Compound	Symmetry	Method	net spin moment [μ_B/atom]	expt.
CoNi₅Al₆	P2/m, no. 10	DFT (PBE)	0.03	-
CoFe	I4₁/amd, no. 141	DFT (PBEsol)	1.99	CoFe (phase not stated): saturation moment per atom = 2.4 μB (293 K)